First-principles data

Ge on As's site in zinc-blende AlAs [F-43m] (charge -1, no free-carrier scattering) was studied in PBEsol (partly with r2SCAN force constants) + T-matrix and Boltzmann transport (remark: the same calculation in r2SCAN missed its lab check on dopants that give free carriers; the defect's scattering is probably a little low; the change in the bonds probably reaches beyond the atoms calculated), where its lattice contribution to the thermal conductivity at 300 K with 1 × 10¹⁷ defects per cm³ equals 70.5 W/(m K), its lattice thermal conductivity at 300 K for a defect concentration of 1 × 10¹⁸ cm⁻³ equals 70.4 W/(m K), its 300 K lattice thermal conductivity at a defect density of 1E19 cm-3 equals 69.1 W/(m K), its 300 K lattice thermal conductivity at a defect density of 1E20 cm-3 equals 60.3 W/(m K) and its lattice thermal conductivity at 300 K for a defect concentration of 1 × 10²¹ cm⁻³ equals 36.6 W/(m K).